Simulation summary

Q: What does PBEsol give for Au4AgIn (C2/m, no. 12)?
A: The B0 is 143 GPa.

Task: estimate the PBEsol result for FePtPdNi5 (P4/mmm, no. 123).
Answer: B0 228 GPa